orthorhombic KCd₂F₅ (Immm) by GGA-PBEsol (remark: doubtful) => harmonic average of the effective mass of holes over crystal directions 7.639 m₀
HfSe2 (Pca21) by BLYP => harmonic average of the effective mass of holes over crystal directions 0.284 m₀
orthorhombic NaHCl₂ (Pnnm), +4.5% [010] uniaxial strain by LDA (remark: doubtful) => harmonic average of the effective mass of holes over crystal directions 1.359 m₀
cubic MgBe₃Se₄ (P-43m), under biaxial strain of -3% in the (001) plane by TASK => harmonic average of the effective mass of holes over crystal directions 0.495 m₀
orthorhombic La₂MoO₆ (Ccce) by r²SCAN (remark: doubtful) => harmonic average of the effective mass of holes over crystal directions 2.052 m₀
trigonal Ca₂SeF₂ (P-3m1) by LDA (remark: doubtful) => harmonic average of the effective mass of holes over crystal directions 0.815 m₀
monoclinic MgSnS₃ (C2/c) by r²SCAN (remark: doubtful) => harmonic average of the effective mass of holes over crystal directions 1.362 m₀
monoclinic S (P2₁/c), uniaxial [001] strain of -3.6%, laterally clamped by rev-vdW-DF2 => harmonic average of the effective mass of holes over crystal directions 1.131 m₀, strain energy Es 2.115 meV atom⁻¹, applied uniaxial stress (σ > 0 for tension) -0.667 GPa
monoclinic AsFCl₂ (Cm), pressure: 4 GPa by optB88-vdW => harmonic average of the effective mass of holes over crystal directions 1.267 m₀
trigonal ordered Cs₀.₅K₀.₅Te₀.₅Se₀.₅ (P3m1), +1.2% [11-20] uniaxial strain by LDA (remark: doubtful) => harmonic average of the effective mass of holes over crystal directions 1.268 m₀
trigonal Sc₂Ge₂O₅ (P-3m1) by r2SCAN+rVV10 (remark: doubtful) => harmonic average of the effective mass of holes over crystal directions 1.060 m₀
monoclinic C₈H₆N₂S₆ (P2₁/c), pressure: 0.5 GPa by mTASK => harmonic average of the effective mass of holes over crystal directions 1.204 m₀
orthorhombic ordered Hg₀.₂Zn₀.₈S₀.₆Se₀.₄ (Imm2) by r²SCAN => harmonic average of the effective mass of holes over crystal directions 0.355 m₀
C23H12F3NO6Se4 (P-1), on the lattice of C23H12F3NO6S4 by MS-B86bl => harmonic average of the effective mass of holes over crystal directions 3.103 m₀
GeBi2Te4 (R-3m), -3.6% uniaxial strain along [11-20], other dimensions held by rVV10 => harmonic average of the effective mass of holes over crystal directions 0.083 m₀, strain energy Es 10.70 meV atom⁻¹, applied uniaxial stress (σ > 0 for tension) -2.918 GPa
AgAlGeSe4 (I-4) by GGA-PBEsol => harmonic average of the effective mass of holes over crystal directions 0.294 m₀, VRH shear modulus G 19.53 GPa, Hill-averaged Young's modulus 49.72 GPa, single-crystal elastic constant C11 52.03 GPa, single-crystal elastic constant C12 23.76 GPa
monoclinic SiAsS₃ (C2/m) by TASK => harmonic average of the effective mass of holes over crystal directions 1.271 m₀, median photon energy hν for optical transitions 4.995 eV
C6H4BCl3N2Te (C2/m) by rVV10 (remark: doubtful) => harmonic average of the effective mass of holes over crystal directions 1.535 m₀
triclinic C₁₆H₁₁ClO (P1), uniaxial [010] strain of +2.25%, laterally clamped by r2SCAN+D3(BJ) => harmonic average of the effective mass of holes over crystal directions 2.883 m₀, strain energy Es 0.278 meV atom⁻¹, applied uniaxial stress (σ > 0 for tension) 0.397 GPa
MgPb2ZnS4 (I-4), at 3 GPa by GGA-PBEsol => harmonic average of the effective mass of holes over crystal directions 1.356 m₀
triclinic Pb₂Cd₂SnSe₅ (P-1), pressure: 2 GPa by SG4 => harmonic average of the effective mass of holes over crystal directions 0.336 m₀
beta-NaFeO2-type ZnGeN₂, +1% [001] uniaxial strain by r²SCAN => harmonic average of the effective mass of holes over crystal directions 0.535 m₀, strain energy Es 1.238 meV atom⁻¹, applied uniaxial stress (σ > 0 for tension) 3.304 GPa
InGaAl2BAs5 (Cm) by vdW-DF2 => harmonic average of the effective mass of holes over crystal directions 0.346 m₀
monoclinic KCaSbBr₂Cl₄ (C2) by LDA (remark: doubtful) => harmonic average of the effective mass of holes over crystal directions 3.561 m₀